DFT results

crystal  case  method  Ti–C distance (bond formed in the reaction) [angstrom]  Mayer bond order of the Ti–C bond formed in the reaction
product complex of the gas-phase ligand exchange Ru(C2H5)Cp(CO)2 + TiCl4 → RuCpCl(CO)2 + Ti(C2H5)Cl3  calculated as a singlet  ωB97X-D3(BJ)  2.05  1.15